First-principles data

cubic ZnS [F-43m, No. 216], cadmium replacing zinc at the intrinsic stacking fault on the (111) plane, charge state 0 by r2SCAN -> Bader charge on Cd at the site closest to the fault plane 0.93 e, nearest-neighbor distance of Cd on the site nearest the fault plane 2.501 angstrom, Q_Bader(Cd), far from the fault 0.92 e, Cd nearest-neighbour distance far from the fault plane 2.498 angstrom, defect relaxation volume away from the fault, in the bulk-like region 10.4 Å3
cubic AlRu [Pm-3m, No. 221], vacancy-assisted cadmium migration, substitutional on the Al site, paired with V_Al by r2SCAN (remark: a structure wasn't relaxed in its final electronic state) -> Bader charge on Cd at the saddle point 0.18 e, magnetic moment of Cd at the transition state 0.01 μ_B, defect relaxation volume in the saddle-point configuration 7.8 Å3, closest Cd-Ru contact in the saddle-point configuration 2.63 angstrom, closest Cd-Al contact in the saddle-point configuration 2.95 angstrom
trigonal W2C [P-31m, No. 162], vacancy-assisted cadmium migration, substitutional on the W site, paired with V_W by r2SCAN -> Bader charge on Cd at the saddle point 0.47 e, magnetic moment of Cd at the transition state 0.01 μ_B, defect relaxation volume in the saddle-point configuration 3.2 Å3, closest Cd-C contact in the saddle-point configuration 2.17 angstrom, closest Cd-W contact in the saddle-point configuration 2.74 angstrom
cubic TiN [Fm-3m, No. 225], vacancy-assisted cadmium migration, substitutional on the N site, paired with V_N by r2SCAN -> Bader charge on Cd at the saddle point -0.34 e, magnetic moment of Cd at the transition state 0 μ_B, defect relaxation volume in the saddle-point configuration 22.5 Å3, closest Cd-N contact in the saddle-point configuration 2.09 angstrom, closest Cd-Ti contact in the saddle-point configuration 2.37 angstrom